formula	space group	system	theory	remark	result
rhombohedral CaTaN2	R-3m	(10-10) facet, film thickness 4.5 Å	r2SCAN	-	mean distance to the nearest neighbour 2.056 Å; distance between the film's outermost nuclei 4.434 Å; shortest distance between two atoms 1.847 Å
Ti3Mo2Zn	-	(101) film, about 9 Å thick ({310} on the underlying cubic axes), with Nb for the outermost Ti	PBEsol	-	mean distance to the nearest neighbour 2.584 Å; height between the outermost atoms 7.543 Å; distance from a replaced site to the nearest atom of the rest of the film 2.480 Å
tetragonal Nb2Fe	I4/mcm	(100) facet, film thickness 9.0 Å	r2SCAN	-	mean distance to the nearest neighbour 2.533 Å; distance between the film's outermost nuclei 7.677 Å; shortest distance between two atoms 2.471 Å
Ta2Pt4Ni3	-	(001) thin film, slab thickness of about 8 Å, indexed in the ordered cell, Ni atoms nearest the surface replaced with Cu	PBEsol	-	mean distance to the nearest neighbour 2.646 Å; height between the outermost atoms 6.692 Å; distance from a replaced site to the nearest atom of the rest of the film 2.650 Å
tetragonal CrFe3Ir4	I4/mmm	(100) facet, film thickness 3.7 Å	PBEsol	doubtful	mean distance to the nearest neighbour 2.428 Å; distance between the film's outermost nuclei 2.550 Å; shortest distance between two atoms 2.383 Å
orthorhombic KSnBr3	Cmcm	(100) facet, film thickness 8.6 Å	PBEsol	-	mean distance to the nearest neighbour 2.838 Å; distance between the film's outermost nuclei 6.784 Å; shortest distance between two atoms 2.687 Å
Hf6Sn2Ge	-	(10-10) film, about 13 Å thick (on the ordered crystal's own axes), with Pb for the outermost Sn	PBEsol	-	mean distance to the nearest neighbour 2.790 Å; height between the outermost atoms 11.54 Å; distance from a replaced site to the nearest atom of the rest of the film 2.908 Å
tetragonal CoGa3	P42/mnm	(100) facet, film thickness 6.2 Å	PBEsol	-	mean distance to the nearest neighbour 2.366 Å; distance between the film's outermost nuclei 4.558 Å; shortest distance between two atoms 2.252 Å
orthorhombic Hf2TiN	Immm	(010) facet, film thickness 8.1 Å	r2SCAN	-	mean distance to the nearest neighbour 2.140 Å; distance between the film's outermost nuclei 6.550 Å; shortest distance between two atoms 1.984 Å
tetragonal Ag5SF4	I4/m	(100) facet, film thickness 7.8 Å	PBEsol	-	mean distance to the nearest neighbour 2.281 Å; distance between the film's outermost nuclei 6.775 Å; shortest distance between two atoms 2.186 Å
tetragonal Rh2PdZn3	P4/mmm	(110) facet, film thickness 8.4 Å	r2SCAN	-	mean distance to the nearest neighbour 2.563 Å; distance between the film's outermost nuclei 6.488 Å; shortest distance between two atoms 2.534 Å
monoclinic MoNiB2	P21/m	(010) facet, film thickness 4.5 Å	r2SCAN	-	mean distance to the nearest neighbour 1.948 Å; distance between the film's outermost nuclei 3.234 Å; shortest distance between two atoms 1.691 Å